* Si dangling bond with two Si back bonds and one O back bond near the Si(001)/HfSiO₄ interface after F addition, interface 2 (lower Si(001) face in contact with HfSiO₄), 0.6 Å into the Si: DFT-r2SCAN (remark: one site in one model; the site was built around H, so may be tight; a lower structure may be missing; not checked against measurements) binding energy (positive if bound) relative to interstitial F 8.0 Å into the Si (Fermi level at the VBM of Si) 2.86 eV, binding energy (positive if bound) relative to interstitial F 8.0 Å into the Si (Fermi level at mid-gap of Si) 3.33 eV, binding energy (positive if bound) relative to interstitial F 8.0 Å into the Si (Fermi level at the CBM of Si) 3.37 eV